Computed values

When CoSeO3·H2O (P2_1/c, #14) is calculated with r2SCAN+U+rVV10, the energy above hull is 8 meV/atom and the density is 3.93 g/cm³. We ran r²SCAN on the (131) facet of calcium silver oxide Ca<sub>5</sub>AgO<sub>6</sub> (#12) (terminated by Ca<sub>5</sub>AgO<sub>6</sub> over Ca<sub>5</sub>AgO<sub>6</sub>, from the bulk band edges) and found that its ionization energy is 3.96 eV. When a Te interstitial in cadmium beryllium telluride Cd<sub>3</sub>BeTe<sub>4</sub> (#121) is calculated with r2SCAN+rVV10 with HSE06 band edges, the unpaired electrons (charge +1) is 1 and the unpaired electrons (charge 0) is 0.00. We ran r2SCAN with HSE06 band edges on an O interstitial in yttrium disilicate (Y<sub>2</sub>Si<sub>2</sub>O<sub>7</sub>) (#11) (at the allowed chemical potentials that minimize its formation energy) and found that its formation energy with Fermi level at valence band top (charge +2) is 1.59 eV, its formation energy with Fermi level at valence band top (charge +1) is 1.72 eV, its formation energy with Fermi level at valence band top (charge 0) is 2.83 eV, its formation energy with Fermi level at valence band top (charge -1) is 5.27 eV and its formation energy with Fermi level at valence band top (charge -2) is 7.46 eV. When diffusion of interstitial Au in α-quartz silica (+1 charge state) is calculated with RPA+ on r2SCAN's orbitals (remark: this method missed its lab check), the migration barrier (along [0 0 1]) is 0.29 eV. When Ce on Mg's site in MgGa2GeN4 (I-42m) (in the growth that favours it most) is calculated with r2SCAN with HSE06 band edges (remark: further charges may be stable), the formation energy with Fermi level at valence band top (charge +2) is -1.21 eV and the formation energy with Fermi level at valence band top (charge +1) is 0.41 eV. When the (010) facet of SnCdGeAsP (#1) (terminated by Ge over SnP) is calculated with r²SCAN, the work function is 4.42 eV. We ran r2SCAN with HSE06 band edges on antisite La on the Zn sublattice in barium lanthanum zinc sulfide BaLa<sub>2</sub>ZnS<sub>5</sub> (#140) (at the allowed chemical potentials that minimize its formation energy) and found that its formation energy with Fermi level at valence band top (charge +1) is 1.13 eV and its formation energy with Fermi level at valence band top (charge 0) is 3.45 eV.